DFT results

formula, system, functional, remark, result
(110)-oriented Mo with a (2×1) superstructure of O in threefold hollows (one O per two surface Mo atoms), "reaction Ru(EtCp)2 → C14H17Ru* + H* (by C-H scission, on the surface's metal atoms; Ru(EtCp)2 = bis(ethylcyclopentadienyl)ruthenium) at a full inhibitor layer of (dimethylamino)trimethylsilane (bound by SiMe3(NMe2) → SiC3H9* + C2H6N*; 1.1 per nm²), 1.82 nm² cell", rev-vdW-DF2//r2SCAN+rVV10, "not checked against measurements; an unconfirmed saddle; the inhibitors move aside, over an unknown barrier", "ETS relative to the separated reactants 0.60 eV; ΔE‡ (from the adsorbed state) 1.39 eV; transition-state destabilization by the inhibitor (positive if raised), inhibited minus uninhibited surface at their respective best sites 0.83 eV"
clean (110) facet of W, "reaction MoCl5 → MoCl4* + Cl* at a full inhibitor layer of (3-aminopropyl)triethoxysilane (bound by APTES → SiC7H18NO2* + C2H5O*; 1.3 per nm²), less one molecule per cell,, 1.48 nm² cell", r2SCAN+rVV10, not checked against measurements, "ETS relative to the separated reactants -7.06 eV; ΔE‡ (from the adsorbed state) 0.06 eV; transition-state destabilization by the inhibitor (positive if raised), inhibited minus uninhibited surface at their respective best sites -0.30 eV"
"methylated a-SiO2 representing SiOCH, with surface densities of 2.8 nm⁻² for Si-CH3 and 1.4 nm⁻² for OH", "reaction [C4H10O3P]* + Ru(PhEt)(Et-chd) → [C4H10O3P]Ru(PhEt)* + Et-chd (Ru(PhEt)(Et-chd) = (1-ethyl-1,4-cyclohexadiene)(ethylbenzene)ruthenium) at a full inhibitor layer of butylphosphonic acid (bound by BuPO3H2 + OH* → PC4H10O3* + H2O; 0.7 per nm²), 1.45 nm² cell, gas at 10 Pa", transition-state theory on rev-vdW-DF2//r2SCAN+rVV10, "not checked against measurements; from a constrained structure, not a true saddle; one patch of a glass that a learned potential made; the constraint may raise the top; the products lie above the transition state; the slab may have a lower form; with estimated vibrations", "log10 of the net turnover frequency in s⁻¹ at 150 °C, neglecting competing reactions -28.2; log10 of the net turnover frequency in s⁻¹ at 250 °C, neglecting competing reactions -23.2; log10 of the net turnover frequency in s⁻¹ at 350 °C, neglecting competing reactions -19.9"
a-HfO2 with an OH site density of 6.7 sites/nm², "reaction [C5H7O2]* + HfCpCl3 → Cl* + [C5H7O2]Hf(C5H5)Cl2* (HfCpCl3 = trichloro(cyclopentadienyl)hafnium) at a full inhibitor layer of acetylacetone (enol) (bound by Hacac + OH* → C5H7O2* + H2O; 3.3 per nm²), less one molecule per cell,, 1.19 nm² cell, gas at 10 Pa", transition-state theory on optB88-vdW//r2SCAN+rVV10, "not checked against measurements; a higher saddle may lie on the way; an unconfirmed saddle; in the adsorbed product the ligand only bridges to the surface; one patch of a glass that a learned potential made; the product can fall back, so it assumes a further step that takes 1 s; with estimated vibrations", "log10 of the net turnover frequency in s⁻¹ at 150 °C, neglecting competing reactions -7.6; log10 of the net turnover frequency in s⁻¹ at 250 °C, neglecting competing reactions -9.0; log10 of the net turnover frequency in s⁻¹ at 350 °C, neglecting competing reactions -10.0"
"TiN (100), bare", "reaction Ru(EtCp)(NC4H4) → Ru(NC4H4)* + EtCp* (Ru(EtCp)(NC4H4) = (ethylcyclopentadienyl)(pyrrolyl)ruthenium), 1.16 nm² cell", optB88-vdW//r2SCAN+rVV10, "r2SCAN+rVV10 missed its lab check on barriers; a lower, reacted state exists; crowded by its periodic images", ΔE‡ (from the adsorbed state) 1.56 eV
a-MoO3 with 4.1 OH/nm² (Mo native oxide model), "(1,3-cyclohexadiene)(p-cymene)ruthenium adsorbed, 1.46 nm² cell", r2SCAN+rVV10, one patch of a glass that a learned potential made, closest approach of the molecule's Ru to any surface O atom 2.03 Å; adsorption-induced elongation of the molecule's longest-stretched Ru-C bond 12 %; net QTAIM (Bader) charge of the adsorbed species 1.72 e
clean (111) facet of Cu, "reaction SiH3(NSi2H6) → SiH3* + NSi2H6* at a full inhibitor layer of aniline (bound by aniline → C6H6N* + ½ H2; 5.4 per nm²), less one molecule per cell,, 1.48 nm² cell, gas at 10 Pa", transition-state theory on optB88-vdW//r2SCAN+rVV10, "not checked against measurements; the inhibitors move aside, over an unknown barrier; with estimated vibrations", "log10 of the first-order rate constant for reaction of the adsorbed species, in s⁻¹, at 250 °C -4.7"
"model Ru native oxide: disordered RuO2 overlayer on Ru(0001), 3.8 OH per nm²", "tetrakis(dimethylamido)zirconium adsorbed, 1.57 nm² cell, gas at 10 Pa", transition-state theory on rev-vdW-DF2//r2SCAN+rVV10, not checked against measurements; includes a change of the surface's moments; includes a rearrangement of the surface; its electronic state is in doubt; one patch of a glass that a learned potential made, "base-10 logarithm of the equilibrium fractional coverage of the intact adsorbate at 250 °C, without reactions 0.0"